Compound; Space group; Case; Method; Tensile surface stress averaged over directions [N/m]
(001) AgHf surface; P4/nmm; outermost layer Ag, subsurface Hf; r²SCAN; 3.3
OsBr4; Pbca; (010) surface, ending in Br over Br and Os; r²SCAN+rVV10; 0.0
Cu6Sn5; C2/c; (102) surface, ending in Sn over Cu6Sn3; r²SCAN; 1.2
(02-21) Ag3CuO2 surface; R-3m; outermost layer O, subsurface Ag3Cu; r²SCAN; 0.5
NaHF2; Pnnm; (101) surface, ending in F over NaH; r²SCAN; 0.0
(001) PuSb2 surface; Cmce; outermost layer Sb, subsurface Pu; r²SCAN+rVV10; 1.2
(101) HoIr2Si2 surface; I4/mmm; outermost layer a half-occupied layer of Ho, subsurface Ir; r²SCAN; 0.1
(10-10) AlC3Nb4 MAX phase surface; -; outermost layer Nb2AlC2, subsurface Nb4C2; r²SCAN; 1.1